{"formula": "monoclinic Hg2ZnS2Se", "sg": "Cm", "case": "Te substituting for S (TeS) (site 4 of 4), on 1 of 12 sublattice sites", "xc": "PBEsol", "substitution energy [eV]": 0.58}
{"formula": "trigonal barium vanadium oxide (Ba5V5O14)", "sg": "P-3m1", "case": "As substituting for O (As_{O}) (2-fold site), on 1 of 14 sublattice sites", "xc": "r2SCAN", "substitution energy [eV]": 4.36}
{"formula": "trigonal magnesium cadmium oxide (MgCd7O8)", "sg": "P3m1", "case": "Au substituting for Cd (AuCd) (site 2 of 3), on 1 of 21 sublattice sites", "xc": "SevenNet-0 (machine-learned potential)", "substitution energy [eV]": 2.64}
{"formula": "triclinic Ca-Pd compound Ca5Pd2", "sg": "P-1", "case": "Ti substituting for Ca (TiCa) (4-fold site), on 1 of 20 sublattice sites", "xc": "optB88-vdW", "remark": "doubtful: it includes the strain energy of another functional's geometry", "substitution energy [eV]": 1.44}
{"formula": "tetragonal AuCu2SbS4", "sg": "I-42m", "case": "Cd substituting for Au (CdAu), on 1 of 4 sublattice sites", "xc": "MS-PBEl", "remark": "doubtful: it includes the strain energy of another functional's geometry", "substitution energy [eV]": -1.26}
{"formula": "rhombohedral hafnium zirconium titanium nitride (Hf3ZrTiN5)", "sg": "R3m", "case": "As substituting for N (AsN) (site 2 of 5), on 1 of 20 sublattice sites", "xc": "PBEsol", "substitution energy [eV]": 5.36}
{"formula": "tetragonal NbSiSb", "sg": "P4/nmm", "case": "Bi substituting for Sb (BiSb), on 1 of 8 sublattice sites", "xc": "PBEsol", "substitution energy [eV]": 0.77}
{"formula": "Ti4AgIn3", "sg": "Fmmm", "case": "Cd substituting for In (next to 4 Ag and 8 Ti), 1 in 12", "xc": "r2SCAN", "substitution energy [eV]": 0.64}
{"formula": "In4As3Sb", "sg": "P1", "case": "Sn substituting for Sb, 1 in 4", "xc": "MS0", "remark": "doubtful: it includes the strain energy of another functional's geometry", "substitution energy [eV]": 0.88}
{"formula": "hexagonal tantalum molybdenum sulfide (TaMoS4)", "sg": "P-6m2", "case": "As substituting for S (AsS) (next to 3 Mo), on 1 of 16 sublattice sites", "xc": "optB88-vdW", "substitution energy [eV]": 2.10}
{"formula": "monoclinic Ag-Sn compound Ag8Sn3", "sg": "C2/m", "case": "Ga substituting for Sn (GaSn) (next to 11 Ag and 1 Sn), on 1 of 9 sublattice sites", "xc": "PET-OMat-S (machine-learned potential)", "substitution energy [eV]": 0.02}
{"formula": "chalcopyrite CuGaSe2", "case": "Zn substituting for Cu (ZnCu), on 1 of 10 sublattice sites", "xc": "PBEsol", "substitution energy [eV]": 0.39}
{"formula": "trigonal zirconium niobium telluride (ZrNbTe4)", "sg": "P-3m1", "case": "Ta substituting for Nb (TaNb), on 1 of 4 sublattice sites", "xc": "HSE06", "remark": "doubtful: it includes the strain energy of another functional's geometry", "substitution energy [eV]": 0.24}
{"formula": "trigonal hafnium niobium carbide (HfNb2C3)", "sg": "P-3m1", "case": "Ti substituting for Nb (TiNb), on 1 of 8 sublattice sites", "xc": "r2SCAN+SOC", "substitution energy [eV]": -0.77}
{"formula": "trigonal W3MoSe3Te5", "sg": "P3m1", "case": "Bi substituting for W (BiW) (next to 6 Se), on 1 of 9 sublattice sites", "xc": "r2SCAN", "remark": "doubtful: it includes the strain energy of another functional's geometry", "substitution energy [eV]": 2.75}
{"formula": "C15 TaV2", "sg": "Fd-3m", "case": "Ti substituting for vanadium (Ti_{V}), on 1 of 16 sublattice sites", "xc": "MS-PBEl", "remark": "doubtful: it includes the strain energy of another functional's geometry", "substitution energy [eV]": 0.77}
{"formula": "chalcopyrite CuGaTe2", "sg": "I-42d", "case": "Sb substituting for Ga, 1 in 10", "xc": "r2SCAN", "substitution energy [eV]": 1.96}
{"formula": "γ′-TaCo3", "case": "W substituting for Ta (WTa), on 1 of 8 sublattice sites", "xc": "r2SCAN+SOC", "substitution energy [eV]": 0.79}
{"formula": "rhombohedral silver indium tin sulfide (AgIn3Sn2S8)", "sg": "R3m", "case": "Te substituting for S (TeS) (next to 1 Ag, 2 In and 1 Sn), on 1 of 16 sublattice sites", "xc": "PBEsol", "substitution energy [eV]": 0.67}
{"formula": "hexagonal barium silicide (BaSi2)", "sg": "P6/mmm", "case": "Ca substituting for Ba (CaBa), on 1 of 12 sublattice sites", "xc": "r2SCAN", "substitution energy [eV]": 0.53}
{"formula": "hexagonal nickel niobium phosphide (NiNbP2)", "sg": "P6_3/mmc", "case": "W substituting for Nb (WNb), on 1 of 8 sublattice sites", "xc": "HSE06", "substitution energy [eV]": 1.10}
{"formula": "orthorhombic K2SiP2", "sg": "Ibam", "case": "Al substituting for Si (AlSi), on 1 of 6 sublattice sites", "xc": "PBEsol", "substitution energy [eV]": 0.24}
{"formula": "tetragonal Zr-In-Sn compound Zr2InSn", "sg": "P4/mmm", "case": "Pb substituting for In (PbIn), on 1 of 8 sublattice sites", "xc": "PBEsol", "substitution energy [eV]": 0.52}
{"formula": "Zn2SiO4", "sg": "I-42d", "case": "As substituting for Zn, 1 in 8", "xc": "HSE06", "remark": "doubtful: it includes the strain energy of another functional's geometry", "substitution energy [eV]": 4.33}
{"formula": "rhombohedral titanium indium nitride (Ti2InN)", "sg": "R-3m", "case": "Sn substituting for In (SnIn), on 1 of 7 sublattice sites", "xc": "LDA", "remark": "doubtful: it includes the strain energy of another functional's geometry", "substitution energy [eV]": 0.13}
{"formula": "monoclinic Sc5As4Se", "sg": "C2/m", "case": "Bi substituting for As (BiAs) (site 2 of 2), on 1 of 12 sublattice sites", "xc": "optPBE-vdW", "remark": "doubtful: it includes the strain energy of another functional's geometry", "substitution energy [eV]": 1.89}
{"formula": "orthorhombic Y-Sc-Pd compound YScPd", "sg": "Pnma", "case": "Co substituting for Pd (CoPd), on 1 of 8 sublattice sites", "xc": "r2SCAN+rVV10", "remark": "doubtful: it includes the strain energy of another functional's geometry", "substitution energy [eV]": 1.74}
{"formula": "triclinic bismuth oxide (BiO2)", "sg": "P-1", "case": "Ru substituting for Bi (RuBi) (6-fold site), on 1 of 12 sublattice sites", "xc": "rMS-RPBEl", "remark": "doubtful: it includes the strain energy of another functional's geometry", "substitution energy [eV]": -0.09}
{"formula": "chalcopyrite CdGeP2", "sg": "I-42d", "case": "Ta substituting for Ge (TaGe), on 1 of 8 sublattice sites", "xc": "HSE06", "substitution energy [eV]": 0.37}
{"formula": "Cd2GeAs4", "sg": "Pnma", "case": "Pb substituting for Ge, 1 in 4", "xc": "PBEsol", "substitution energy [eV]": 0.74}
{"formula": "tetragonal Al4PAs3", "sg": "P-4m2", "case": "Cd substituting for Al (CdAl) (next to 4 As), on 1 of 16 sublattice sites", "xc": "LDA", "remark": "doubtful: it includes the strain energy of another functional's geometry", "substitution energy [eV]": 1.58}
{"formula": "orthorhombic perovskite ZnGeO3", "case": "P substituting for O (PO) (4-fold site), on 1 of 24 sublattice sites", "xc": "HSE06", "substitution energy [eV]": 6.72}